Calculated properties

oxygen interstitial (O_i) in the vicinity of the bixbyite In2O3(001)–amorphous Al2O3 interface, 0.0 Å into the amorphous Al2O3 from interface 2, bonded to 2 Al + 1 O at charge +2, bonded to 4 In at charge -2 by r²SCAN (remark: one site in one model; shallow levels aren't counted) → lowest-energy charge state when the Fermi level lies at the valence band edge of bixbyite In2O3 1 e, lowest-energy charge state when the Fermi level lies at the conduction band edge of bixbyite In2O3 0.00 e